Calculated properties

- Ti$_4$CoCu$_3$ (space group P4mm), point defect Mo$_\text{Ti}$ (site 1 of 3), on 1 of 16 sublattice sites: DFT (r2SCAN) substitution energy 0.20 eV
- Sc5Pd2As (space group Fmmm), neutral Sc vacancy (11-fold site), 32-atom cell: BEEF-vdW electronic density of states near the Fermi level (within about 0.4 eV) 1.017 states/eV per atom
- Zr$_3$Mn$_3$Ge$_2$Si(10-10) surface (space group P-62m), 11.3 Å slab: HSEsol electronic density of states near the Fermi level (within about 0.2 eV) 0.286 states/eV per atom, spin polarization near the Fermi level -21.03 %, highest spin magnetic moment among all atomic sites 3.791 μ_B
- Ga8N2As3PSb2 (space group C2): PET-MAD-S 1.6 (machine-learned potential) bulk modulus B 78 GPa
- KBiSeTe(11-20) surface (space group R3m), 6.6 Å slab: DFT-PBEsol E$_{surf}$ 0.47 J m-2
- Ba3Y2MoO9 (space group P-3m1), neutral Ba vacancy (site 1 of 2), 30-atom cell: DFT-PBEsol net magnetic moment of the simulation cell (spin only) 2 μ_B, highest spin magnetic moment among all atomic sites 0.320 μ_B
- GaGe$_2$Bi(110) surface (space group I-42d), 10.6 Å slab: HSEsol (remark: doubtful: it includes the strain energy of another functional's geometry) E$_{surf}$ 0.74 J m-2
- Sc$_2$PdAg(110) surface (space group Fm-3m), 9.4 Å slab: DFT (r2SCAN) work function 3.50 eV
- HfZr$_3$S$_6$Se$_2$ (space group Cm), point defect Bi$_\text{Se}$ (site 1 of 2), 12.5% Bi substitution: mBEEF (remark: doubtful: the moment doesn't fit the electron count, so bands are partly filled on this k-mesh) net magnetic moment of the simulation cell (spin only) 0.667 μ_B, highest spin magnetic moment among all atomic sites 0.160 μ_B
- V6IrAu (space group Pm-3), neutral Au-on-V antisite, 32-atom cell: hybrid DFT (HSE06) electronic density of states near the Fermi level (within about 0.4 eV) 0.731 states/eV per atom
- MnFe2Ni (space group R-3m): HISS electronic density of states near the Fermi level (within about 0.2 eV) 0.354 states/eV per atom, spin polarization near the Fermi level -48.94 %, highest spin magnetic moment among all atomic sites 3.587 μ_B
- Pt$_3$S$_2$O$_2$ (space group P4$_2$32): DFT (r2SCAN) formation energy per atom -0.16 eV per atom
- Co$_4$Ni (space group C2/m): MS0 (remark: doubtful: it includes the strain energy of another functional's geometry) formation energy per atom -0.15 eV per atom
- Ca$_3$Cu$_7$Ga$_2$ (space group C2/m), point defect V$_\text{Cu}$[0] (7-fold site), 36-atom supercell: DFT (r2SCAN) average outward relaxation of the first-neighbor shell around the defect 0.041 Å, max. displacement of host atoms 0.152 Å
- KCuCl$_2$(10-10) surface (space group R-3m), 9.8 Å slab: HISS theoretical direct band gap 3.178 eV
- Zn$_3$Hg$_2$Se$_2$Te$_3$ (space group Imm2): MACE-MPA-0 (machine-learned potential) polycrystalline transverse sound velocity 1.656 km/s, Debye characteristic temperature from elastic data 177.9 K
- chromium antimony trisulfide (space group Pnma), point defect P$_\text{S}$ (next to 2 Cr and 1 Sb), on 1 of 24 sublattice sites: DFT (LDA) (remark: doubtful: it includes the strain energy of another functional's geometry) substitution energy 1.52 eV
- TiTaN (space group P3m1), Zr substituting for Ti, 16.7% Zr: DFT (r2SCAN) electronic density of states near the Fermi level (within about 0.4 eV) 0.303 states/eV per atom
- potassium trichloride(001) surface (space group P-1), 15.2 Å slab: DFT (LDA) (remark: doubtful: it includes the strain energy of another functional's geometry) E$_{surf}$ 0.12 J m-2
- In$_4$GaAl$_3$P$_8$ (space group Cm), point defect Tl$_\text{Al}$ (site 2 of 2), on 1 of 6 sublattice sites: TASK theoretical largest energy gap near the Fermi level 1.989 eV, theoretical HOMO-LUMO energy gap ΔE$_{HL}$ 1.989 eV
- Ba3Ca4 (space group I4/mmm), (101) surface, 9.2 Å film: DFT-PBEsol E$_{surf}$ 0.46 J m-2
- MnPt$_2$Zn$_8$(001) surface (space group Immm), 10.5 Å slab: DFT (r2SCAN) (remark: not the ground state) work function 4.39 eV
- Ir3Cu (space group P4/mmm), neutral Cu-on-Ir antisite (next to 12 Ir), 32-atom cell, Cu-rich: DFT (LDA) (remark: doubtful: it includes the strain energy of another functional's geometry) energy of formation 1.07 eV
- Ba$_2$Nb$_5$O$_9$ (space group P4/mmm), point defect Ru$_\text{Nb}$ (5-fold site), on 1 of 10 sublattice sites: DFT (r2SCAN) substitution energy 3.03 eV
- Pd$_6$AuAg (space group P4/mmm), point defect Pd$_\text{Ag}$[0], 32 atoms per supercell, pure elements as reference: hybrid DFT (HSE06) (remark: doubtful: it includes the strain energy of another functional's geometry) energy of formation 0.28 eV
- PbBi2SnO6 (space group R-3), neutral Sn-on-Bi antisite, 40-atom cell: DFT-PBEsol (remark: doubtful: the cells may differ in a second way, such as a distortion that only some of them made, so their differences needn't come from the stated change) theoretical largest energy gap near the Fermi level 1.816 eV
- Cu$_2$Al$_5$, (101)-oriented film, about 8 Å thick, with cobalt in place of the outermost copper: hybrid DFT (HSE06) (remark: doubtful: the result may owe much to the strain of another method's geometry) work function 4.07 eV
- Mg$_8$Ag$_2$In (space group Imm2): DFT (r2SCAN) unit-cell parameter a 4.731 Å, b lattice parameter 14.10 Å, unit-cell parameter c 6.954 Å
- CdGa$_4$Bi$_4$S(010) surface (space group R3m), 8.9 Å slab: hybrid DFT (HSE06) theoretical electronic band gap 0.99 eV
- trirutile LiNbWO$_6$, point defect W$_\text{Li}$[0], 36-atom supercell: DFT (r2SCAN) average outward relaxation of the first-neighbor shell around the defect -0.104 Å, max. displacement of host atoms 0.224 Å
- InAlSb$_2$(100) surface (space group P-4m2), 6.7 Å slab: PBEsol+D3 (remark: doubtful: the gap is so narrow that the bands may be crossed or inverted) theoretical direct band gap 0.538 eV
- Sc$_2$SiSe(11-20) surface (space group R-3m), 5.7 Å slab: DFT (r2SCAN) work function 4.02 eV